First-principles data

1. Si₄O₅N₂/Si(001) stack, O atom (bonded to 2 Si at 1.64 Å with an angle of 166°; 2.2 Å from the defect's centre; 0.4 Å into the amorphous Si4O5N2 from the interface) at an N vacancy (charge 0; spin moment 1 μB; 0.4 Å into the amorphous Si4O5N2 from the interface) in a stack: PBEsol ΔSCF on HSE06 geometries (remark: atoms' shifts narrowly missed their lab check; one small model of the interface) ΔE_init(O 1s) relative to the mean binding energy inside defect-free a-Si₄O₅N₂ 0.24 eV, core-hole screening part of the oxygen 1s XPS peak shift from the mean position inside the defect-free amorphous Si₄O₅N₂ layer -0.91 eV